Calculated properties

At the PET-MAD-S 1.6+D3(BJ) (machine-learned potential) level, a 2D slab of La$_2$GeI$_2$ (No. 166) (number of layers: 3) shows an energy of cleavage of 0.20 J/m². At the PBEsol level, the neutral H interstitial (H$_{i}$) in Y$_8$GeAs$_3$Te$_3$ (No. 166) (30 atoms per supercell) shows an average DOS within approximately ±0.4 eV of the Fermi level of 0.415 states/eV per atom. According to PBEsol, a (100) slab of CdHgS$_2$ (No. 33) (3.6 Å thick film) has an ionization energy of 5.54 eV. According to MN12-SX, a substitutional Ga impurity at the B site (Ga$_{B}$) in SrPt$_2$B (No. 153) (substituted fraction x = 1/9) has an average DOS within approximately ±0.4 eV of the Fermi level of 0.298 states/eV per atom. At the PET-MAD-S 1.6 (machine-learned potential) level, TaNb$_2$MoW$_2$ (No. 12) shows an atomic volume of 16.8 Å³/atom. According to LDA, Mg$_6$ZnAl (No. 187) has an average DOS within approximately ±0.4 eV of the Fermi level of 0.373 states/eV per atom. At the r2SCAN+D3(BJ) level, W$_4$MoS$_7$Se$_3$ (No. 8) shows an average interlayer spacing of 6.347 Å. According to r2SCAN+rVV10, In7FeSe8 (Cm) (far pair) has a total magnetization of the cell of 8 Bohr magnetons and a maximum spin magnetic moment on a single atom of 3.535 Bohr magnetons. According to DSH, Te substituting for Bi (site 2 of 2) in SrPdBi2O6 (R3) (1 in 8) (remark: doubtful: the run may have ended in a false, metastable or unconverged electronic or spin state) has a maximum spin magnetic moment on a single atom of 0.982 Bohr magnetons. According to r2SCAN, TaSn$_3$S$_6$Se$_2$ (No. 6) (remark: doubtful: it includes the strain energy of another functional's geometry) has a formation energy of -0.62 eV/atom. According to v2-sregTM, a neutral Ar interstitial in AuSb (Fm-3m) (32-atom cell) (remark: doubtful: the cells may differ in a second way, such as a distortion that only some of them made, so their differences needn't come from the stated change) has an average DOS within approximately ±0.4 eV of the Fermi level of 0.378 states/eV per atom. At the PBEsol level, a neutral Mg vacancy (V$_{Mg}$) in MgCd$_2$ZnO$_4$ (No. 1) (32-atom supercell, elemental reference states) (remark: doubtful: it relaxed to a cell whose proportions differ from the given one's by over 8%) shows a formation energy E$_f$ of 8.42 eV. According to MEAM (force field), a (11-20) slab of Fe (No. 191) (7.6 Å thick film) has a surface energy per unit area of 2.14 J/m². Experiment gives Fe (phase not stated) a mean surface energy of 2.1 J/m² (generally measured just below melting point). According to PBEsol, a (100) slab of orthorhombic YFeO$_3$ (11.1 Å thick film) has an electron work function of 4.23 eV. At the PBEsol level, a substitutional Ni impurity at the Rh site (Ni$_{Rh}$) in Mg$_5$RhAg (No. 123) (substituted fraction x = 1/4) shows a substitution energy of 0.93 eV. According to PBEsol, CeCd$_3$ (No. 139) has an a of 5.060 Å, a c lattice constant of 7.154 Å, a mass per unit volume of 8.654 g cm⁻³, a mean nearest-neighbour distance of 3.098 Å and a Ce–neighbour distance averaged over the 8 closest atoms of 3.099 Å. At the r2SCAN level, a (110) slab of TiTcCoSn (No. 216) (8.7 Å thick film) shows a mean nearest-neighbour distance of 2.535 Å, a height difference between the highest and lowest nuclei in the film of 7.076 Å and a minimum atomic pair distance r$_{min}$ of 2.466 Å. At the vdW-DF-C09 level, a substitutional Pt impurity at the Nb site (Pt$_{Nb}$) in hexagonal NbB$_2$ (substituted fraction x = 1/8) (remark: doubtful: it includes the strain energy of another functional's geometry) shows a substitution energy of 4.10 eV. At the PET-OMat-S (machine-learned potential) level, SrVZnF$_6$ (No. 149) shows a bulk modulus B of 65 GPa. According to r2SCAN, Pb$_4$Cd$_2$Te$_5$Se (No. 12) has a formation energy of -0.49 eV/atom. According to r2SCAN+SOC, a (010) slab of Hf$_2$Mo$_3$Si$_4$ (No. 14) (6.7 Å thick film) has a computed band gap of 0.00 eV. According to PBEsol, a neutral Bi vacancy (next to 2 Bi, 1 Sb and 3 Sn) in Sn3SbBi3 (P-1) (28-atom cell, from the pure elements) has a formation energy E$_f$ of 0.85 eV. According to PBEsol, Hf$_3$ZrC$_2$Sn$_2$ (No. 156) has an average DOS within approximately ±0.4 eV of the Fermi level of 0.357 states/eV per atom. At the PBEsol level, La$_2$AgIn$_3$ (No. 156) shows an average DOS within approximately ±0.2 eV of the Fermi level of 0.271 states/eV per atom, an arithmetic mean of the Voigt and Reuss shear moduli of 36.14 GPa, a VRH Young's modulus of 90.59 GPa, a stiffness matrix element C11 of 117.4 GPa, a stiffness matrix element C12 of 54.04 GPa and a stiffness matrix element C13 of 37.78 GPa. According to SCAN+rVV10, a (100) slab of Sr$_2$Pd (No. 140) (3.7 Å thick film) has an average DOS within approximately ±0.2 eV of the Fermi level of 0.537 states/eV per atom. According to MACE-MPA-0 (machine-learned potential), a neutral Te vacancy (V$_{Te}$) (next to 4 Mg) in Mg$_2$Cd$_3$Se$_2$Te$_3$ (No. 44) (30-atom supercell, elemental reference states) has a formation energy E$_f$ of 3.77 eV. At the LDA level, a (001) slab of ZrInSn (No. 63) (10.4 Å thick film) shows an electron work function of 4.30 eV. According to rMS-RPBEl, a (110) slab of Ca$_3$Ga$_4$Si$_2$ (No. 12) (7.8 Å thick film) has an electron work function of 3.84 eV. At the LDA level, a (010) slab of Ca$_3$Ga$_2$Ge$_2$ (No. 71) (6.7 Å thick film) (remark: doubtful) shows an average DOS within approximately ±0.2 eV of the Fermi level of 0.501 states/eV per atom. At the r2SCAN level, Ag substituting for In in Yb2InGe2 (P4/mbm) (1 in 6) shows an a of 7.258 Å, a c lattice constant of 4.270 Å, a ⟨d⟩ from the doped site to its 4 NNs of 2.819 Å and a ΔV$_{atom}$/V$_{atom}$ of -0.565 %. At the HSE06 level, a (100) slab of LaInOSe$_2$ (No. 129) (8.2 Å thick film) shows an electron affinity (EA) of 2.85 eV. According to r2SCAN, P substituting for S (site 1 of 2) in Ba2CaB2S6 (C2/m) (1 in 18) has a total magnetization of the cell of 1 Bohr magnetons and a maximum spin magnetic moment on a single atom of 0.345 Bohr magnetons.